When ordered Hf₀.₅Ti₀.₅Li (P4mm) (on the lattice of HfTiAg2) is calculated with DFT (PBEsol), the ρ0λ within the basal plane is 11.03 10⁻¹⁶ Ω m² and the ρ0λ along c is 18.49 10⁻¹⁶ Ω m². We ran DFT-LDA on HfPt2Si2 (I4/mmm) and found that its volume per atom is 15.5 Å³/atom. We ran DFT (PBEsol) on Ga₂CoFe (C2/m) and found that its magnetic moment per atom is 0.07 μB/atom. We ran hybrid DFT (HSE06) on T′-phase CuLa₂O₄ (-2% biaxial strain in the (001) plane) and found that its calculated bandgap energy is 0.00 eV. When ZnCdMgO₃ (P3m1) (at 5 GPa) is calculated with MN15-L, the calculated direct band gap is 0.927 eV. We ran RS-DDH on BaLi₄As₂ (R-3m) and found that its calculated bandgap energy is 1.22 eV. We ran PBEsol+D3(BJ) on BaZn3 (P4/mmm) and found that its calculated bandgap energy is 0.00 eV. When Cu2HgZrSe2Te2 (Fmm2) (+2% biaxial strain in the (100) plane) is calculated with hybrid DFT (HSE06), the calculated bandgap energy is 1.05 eV.